rev-vdW-DF2 run on nitrogen interstitial in the subsurface region of tetragonal MoSi2(112) (Si-terminated), 1.2 N atoms/nm², most stable site up to 2.15 Å deep finished: minimum N–Mo interatomic distance = 2.22 Å